Simulation summary

When CoNi3Si2 (space group P21/m, no. 11) is calculated with r²SCAN, the density of electronic states g(E) within roughly 0.4 eV on either side of the Fermi level is 0.490 states/eV per atom.
We ran PET-OMAD-S (machine-learned potential) on Pb3C2Ge (space group P3m1) and found that its mean atomic volume is 22 A^3/atom.
When K2PtSeS (space group Pmmm) (-2.4% biaxial strain in the (001) plane, other dimensions held) is calculated with PBE0@PBE, the calculated bandgap energy is 2.8 eV.
We ran PBEsol on GdScFe4 (space group F-43m) (at 6 GPa) (remark: not the ground state) and found that its unit-cell edge length a is 6.895 Å, its density is 8.625 g/cm³, its mean nearest-neighbour (NN) spacing is 2.573 Å, its smallest first-neighbour distance of iron is 2.430 Å, its longest center-to-vertex distance in the Fe coordination polyhedron is 2.445 Å and its change in cell volume is -3.907 %.
We ran LDA on Cu6Ir3Pt (space group P-6m2) (at 4 GPa) and found that its density of electronic states g(E) within roughly 0.2 eV on either side of the Fermi level is 0.871 states/eV per atom.
When Ge7Si5 (space group P3m1, no. 156) is calculated with PBEsol, the formation energy from the elements is 0.0 eV/atom.
When In2GaAlSe6 (space group P-6m2, no. 187) is calculated with PBE (remark: doubtful), the elastic stiffness constant C44 is 27.20 GPa, the Poisson's ratio from the Hill-averaged bulk and shear moduli is 0.350, the isotropic aggregate V_P is 3.964 km s⁻¹, the polycrystalline transverse sound velocity is 1.904 km s⁻¹ and the elastic Debye temperature θ_D is 216.6 K.
When VRhO3 (space group R3c, no. 161) is calculated with PBE+U, the largest on-site spin moment is 1.880 μB.
When YAl2BN4 (space group Pm, no. 6) (using the ScAl2BN4 cell parameters) is calculated with PBE, the calculated E_g^dir is 2.994 eV.
When Ba2CuTeO6 (space group I4/mmm, no. 139) is calculated with PBEsol, the formation energy from the elements is -1.9 eV/atom.
When PbBi2Te4 (space group I-4m2, no. 119) (under 6 GPa pressure) is calculated with PBEsol, the change in cell volume is -11.01 %.
When SnGe (space group F-43m) is calculated with PW91, the mean atomic volume is 30 A^3/atom.
When PtPdSi2 (space group Pmn21) (-1% biaxial strain in the (010) plane) is calculated with LDA, the mean atomic volume is 14 A^3/atom.
When NaCl-type yttrium antimonide is calculated with PBE, the density of electronic states g(E) within roughly 0.2 eV on either side of the Fermi level is 0.143 states/eV per atom, the modulus of rigidity (Hill average) is 35.21 GPa, the Hill Young's modulus E_H is 88.77 GPa, the elastic stiffness constant C11 is 148.6 GPa, the elastic stiffness constant C12 is 18.42 GPa and the elastic stiffness constant C44 is 22.73 GPa.
We ran r²SCAN on NaLiSe2 (space group P3m1) and found that its hole effective mass m_h* harmonically averaged over directions is 1.117 mₑ and its energy relative to the P63/mmc ordering is -9.812 meV per atom.
We ran r²SCAN on PbSiGe2 (space group R3m, no. 160) and found that its density of electronic states g(E) within roughly 0.2 eV on either side of the Fermi level is 0.106 states/eV per atom.
We ran r²SCAN on NbMoSe2Te2 (space group P3m1, no. 156) and found that its density of electronic states g(E) within roughly 0.2 eV on either side of the Fermi level is 0.531 states/eV per atom.
We ran r²SCAN on BaCaTi2O6 (space group P4/mmm, no. 123) (uniaxial strain ε = +0.8% along [110]) (remark: doubtful) and found that its hole effective mass m_h* harmonically averaged over directions is 1.215 mₑ.
We ran PBEsol on CdSnAl4O8 (space group C2/m, no. 12) and found that its hole effective mass m_h* harmonically averaged over directions is 1.352 mₑ.
We ran PBE on Sr2In2AlPb (space group P3m1, no. 156) (uniaxial strain ε = +3.6% along [1-100]) and found that its unit-cell edge length a is 5.112 Å, its cell parameter along the c axis is 8.327 Å, its density is 5.732 g/cm³, its mean nearest-neighbour (NN) spacing is 3.120 Å, its longest center-to-vertex distance in the Pb coordination polyhedron is 3.431 Å and its ⟨ε_⊥⟩ is -1.635 %.
When a freestanding sheet of Al2PBr is calculated with PBEsol, the hole effective mass m_h* harmonically averaged over directions is 0.345 mₑ.
When BaPbZr2O6 (space group I4mm, no. 107) (uniaxial strain ε = +0.5% along [100]) is calculated with PBEsol, the calculated E_g^dir is 3.295 eV.
When GeSi2 (space group Imm2, no. 44) (under 1 GPa pressure) is calculated with Tersoff (force field), the frequency of the lowest Γ-point optical mode (negative values denote imaginary frequencies) is 153.2 cm-1.
We ran PET-OMAD-S (machine-learned potential) on GeSi5C5Sn (space group R3, no. 146) ((0001) plane strained biaxially by -1%) and found that its mean atomic volume is 12 A^3/atom.